Formula; Symmetry; System; Method; Remark; Result
LaIr2As2; P4/nmm; (101) surface; r2SCAN+rVV10; -; surface energy 1.33 J/m2
YZr3O; Pm-3m; -; r²SCAN; -; calculated band gap 0.00 eV
Ac2Ni2Cl; R-3m; (0001) surface; RPBE; relaxed again to a volume 9% larger than its try's; adsorption energy of H by RPBE -0.34 eV
YAgTe2; P-42_1m; -; r²SCAN; -; bulk modulus 45 GPa
YRu3Si2; P6/mmm; (30-31) surface; PBEsol; -; surface energy 2.18 J/m2
ErCu4Au; F-43m; -; r²SCAN; -; formation energy -0.38 eV/atom
Rb2Zn5Sb4; Cmcm; -; r²SCAN; -; formation energy -0.31 eV/atom
ErMgAu; P-62m; neutral Mg vacancy, magnesium chemical potential at its upper limit; r²SCAN; -; formation energy 1.55 eV
InB3O6; Ibam; -; r²SCAN; -; magnetic moment 0.00 μB/atom
Ba2Nb2O7; C2/m; (021) surface; r²SCAN; -; surface energy 0.58 J/m2
Nb3Ni; Fm-3m; -; r2SCAN+rVV10; -; "shear modulus 71 GPa; Young's modulus 189 GPa"
Bi3SbTe6; Cm; -; r2SCAN+D4; -; "density 7.21 g/cm³; energy above competing phases -1 meV/atom"